DFT results

crystal, case, theory, remark, result
bare W(110) surface, "ordered monolayer of the alkyne C14H26 (R-C≡CH → RCC* + ½ H2, R = dodecyl), 4.72 molecules per square nanometre, with 1 in the computational cell", optB88-vdW on rev-vdW-DF2 geometries, this kind of calculation missed its lab check; such changes were mostly too negative; noisy by about 0.05 eV, work function change upon coating -1.07 eV
bare monoclinic HfO2(-111), "ordered monolayer of the thiol C11H24S (R-SH → RS* + H*, R = undecyl, H* on a surface anion), 2.29 molecules per nm², 1 per cell", rev-vdW-DF2, this kind of calculation missed its lab check; such changes were mostly too negative, WF shift vs. uncoated substrate (flat-band vacuum-level step) -0.80 eV
bare α-Al₂O₃(0001) slab, "ordered monolayer of the phosphonic acid C10H6F17O3P (R-PO(OH)2 → RPO3H* + H*, R = 1H,1H,2H,2H-perfluorodecyl, H* on a surface anion), 2.56 molecules per square nanometre, with 1 in the computational cell", r2SCAN+rVV10 on rev-vdW-DF2 geometries, "this kind of calculation missed its lab check; such changes were mostly too negative; protons moved, so the layer isn't quite the equation's product; includes a rearrangement of the surface", WF shift vs. uncoated substrate (flat-band vacuum-level step) 1.48 eV
bare Cu(100) surface, "ordered monolayer of the phosphonic acid C18H39O3P (R-PO(OH)2 → RPO3* + H2, R = octadecyl), 3.94 molecules per square nanometre, with 1 in the computational cell", rev-vdW-DF2, this kind of calculation missed its lab check; such changes were mostly too negative, work function change upon coating -0.07 eV
bare Mo(110), "ordered monolayer of the thiol C12H10S (R-SH → RS* + ½ H2, R = biphenyl-4-yl), 4.09 molecules per nm², 2 per cell", BEEF-vdW on rev-vdW-DF2 geometries, this kind of calculation missed its lab check; such changes were mostly too negative, work function change upon coating -1.39 eV
bare Ru(0001) surface, "ordered monolayer of the phosphonic acid C4H11O3P (R-PO(OH)2 → RPO3H* + ½ H2, R = butyl), 4.54 molecules per square nanometre, with 2 in the computational cell", optB88-vdW on rev-vdW-DF2 geometries, this kind of calculation missed its lab check; such changes were mostly too negative; noisy by about 0.05 eV, work function change upon coating -2.68 eV
bare TiN(100), "ordered monolayer of the thiol C11H24OS (R-SH → RS* + ½ H2, R = 11-hydroxyundecyl), 3.2 molecules per nm², 2 per cell", optB88-vdW on rev-vdW-DF2 geometries, this kind of calculation missed its lab check; such changes were mostly too negative; noisy by about 0.05 eV, work function change upon coating 1.04 eV
bare monoclinic ZrO2(-111), "ordered monolayer of the thiol C4H10S (R-SH → RS* + H*, R = butyl, H* on a surface anion), 2.25 molecules per nm², 1 per cell", optB88-vdW on rev-vdW-DF2 geometries, this kind of calculation missed its lab check; such changes were mostly too negative, WF shift vs. uncoated substrate (flat-band vacuum-level step) -0.62 eV